DFT results

With r2SCAN+rVV10 with independent particles and HSE06's gap, where absorption reaches 1 per μm, we obtain for Ga2GeSe [I-42d] (gap: HSE06, wavelength: 589, thickness: 500) a photon energy at which the absorption coefficient reaches 1 μm⁻¹ of 1.33 eV.